Simulation summary

r2SCAN+rVV10//rev-vdW-DF2 predicts that the reaction SiCl2I2* → SiCl2I* + I* on Si-terminated Mo5Si3(110) (remark: the same calculation in rev-vdW-DF2 missed its lab check; DFT didn't follow the whole path) has an energy barrier for the surface reaction from the adsorbed initial state of 0.23 eV and an apparent activation energy relative to the gas-phase reactant of -0.52 eV.